Simulation summary

cubic perovskite praseodymium aluminate / DFT (r2SCAN) / mean Bader charge on praseodymium atoms 2.23 e / mean Bader charge on aluminum atoms 2.60 e / mean Bader charge on oxygen atoms -1.61 e
VSI in P21/m / r2SCAN+rVV10 / mean Bader charge on vanadium atoms 1.46 e / mean Bader charge on sulfur atoms -1.02 e / mean Bader charge on iodine atoms -0.44 e
Ba3Pd3Zn in C2/m / DFT (r2SCAN) / mean Bader charge on barium atoms 1.14 e / mean Bader charge on palladium atoms -1.14 e / mean Bader charge on zinc atoms -0.01 e
Sc4MgC2Se in P-6m2 / DFT (r2SCAN) / mean Bader charge on scandium atoms 1.63 e / mean Bader charge on magnesium atoms -0.66 e / mean Bader charge on carbon atoms -2.27 e / mean Bader charge on selenium atoms -1.32 e
CaTi2O5 in Pbam / DFT (r2SCAN) / mean Bader charge on calcium atoms 1.64 e / mean Bader charge on titanium atoms 2.32 e / mean Bader charge on oxygen atoms -1.25 e
calcium hexaboride (CaB6) in Pm-3m / DFT (r2SCAN) / mean Bader charge on calcium atoms 1.58 e / mean Bader charge on boron atoms -0.26 e
AgMn2GeTe4 in I-42m / r2SCAN+rVV10 / mean Bader charge on silver atoms 0.15 e / mean Bader charge on manganese atoms 0.94 e / mean Bader charge on germanium atoms 0.46 e / mean Bader charge on tellurium atoms -0.62 e
C2H8AsNO3 in P21 / r2SCAN+rVV10 / mean Bader charge on carbon atoms 0.42 e / mean Bader charge on hydrogen atoms 0.29 e / mean Bader charge on arsenic atoms 1.75 e / mean Bader charge on oxygen atoms -1.24 e / mean Bader charge on nitrogen atoms -1.20 e
Sc4C2PS in P-6m2 / DFT (r2SCAN) / mean Bader charge on scandium atoms 1.74 e / mean Bader charge on carbon atoms -2.14 e / mean Bader charge on phosphorus atoms -1.33 e / mean Bader charge on sulfur atoms -1.38 e
potassium borohydride (KBH4) in R-3m / DFT (r2SCAN) / mean Bader charge on potassium atoms 0.86 e / mean Bader charge on boron atoms 1.80 e / mean Bader charge on hydrogen atoms -0.67 e
Rh5Ir2Zn in I4/mmm / DFT (r2SCAN) / mean Bader charge on rhodium atoms -0.07 e / mean Bader charge on iridium atoms -0.07 e / mean Bader charge on zinc atoms 0.50 e
Li4Pa3PuS8 in R-3m / DFT (r2SCAN) / mean Bader charge on lithium atoms 0.91 e / mean Bader charge on protactinium atoms 1.97 e / mean Bader charge on plutonium atoms 1.58 e / mean Bader charge on sulfur atoms -1.39 e
C22H28N6O8Zn in P-1 / r2SCAN+rVV10 / mean Bader charge on nitrogen atoms -0.99 e / mean Bader charge on hydrogen atoms 0.24 e / mean Bader charge on zinc atoms 1.41 e / mean Bader charge on carbon atoms 0.36 e / mean Bader charge on oxygen atoms -1.27 e
Y3In11 in Immm / DFT (r2SCAN) / mean Bader charge on yttrium atoms 1.52 e / mean Bader charge on indium atoms -0.41 e
Li2CuSn2 in I41/amd / DFT (r2SCAN) / mean Bader charge on lithium atoms 0.86 e / mean Bader charge on copper atoms -0.62 e / mean Bader charge on tin atoms -0.55 e
K2Ti(IO3)6 in R-3 / DFT (r2SCAN) / mean Bader charge on potassium atoms 0.90 e / mean Bader charge on titanium atoms 2.40 e / mean Bader charge on iodine atoms 2.72 e / mean Bader charge on oxygen atoms -1.14 e
Tl2Pb3HfSe6 in C2/m / r2SCAN+rVV10 / mean Bader charge on thallium atoms 0.53 e / mean Bader charge on lead atoms 0.95 e / mean Bader charge on hafnium atoms 2.07 e / mean Bader charge on selenium atoms -1.00 e
BaZn2Si2O7 in Cmcm / DFT (r2SCAN) / mean Bader charge on barium atoms 1.69 e / mean Bader charge on zinc atoms 1.36 e / mean Bader charge on silicon atoms 3.31 e / mean Bader charge on oxygen atoms -1.58 e
C22H30CuN4O14S2 in P-1 / r2SCAN+rVV10 / mean Bader charge on nitrogen atoms -1.33 e / mean Bader charge on hydrogen atoms 0.35 e / mean Bader charge on copper atoms 1.16 e / mean Bader charge on carbon atoms 0.23 e / mean Bader charge on oxygen atoms -1.31 e / mean Bader charge on sulfur atoms 3.38 e
Tl3La2ScSe6 in C2/m / r2SCAN+rVV10 / mean Bader charge on thallium atoms 0.56 e / mean Bader charge on lanthanum atoms 1.83 e / mean Bader charge on scandium atoms 1.81 e / mean Bader charge on selenium atoms -1.19 e
BaAg2In9 in P6/mmm / DFT (r2SCAN) / mean Bader charge on barium atoms 1.27 e / mean Bader charge on silver atoms -0.52 e / mean Bader charge on indium atoms -0.03 e
La9Sb16Br3 in P63/m / r2SCAN+rVV10 / mean Bader charge on lanthanum atoms 1.57 e / mean Bader charge on antimony atoms -0.75 e / mean Bader charge on bromine atoms -0.70 e
Pd8Sn2P in C2/m / DFT (r2SCAN) / mean Bader charge on palladium atoms -0.22 e / mean Bader charge on tin atoms 0.81 e / mean Bader charge on phosphorus atoms 0.11 e
ZrGa2Al in I-4m2 / DFT (r2SCAN) / mean Bader charge on zirconium atoms 1.19 e / mean Bader charge on gallium atoms -0.79 e / mean Bader charge on aluminum atoms 0.39 e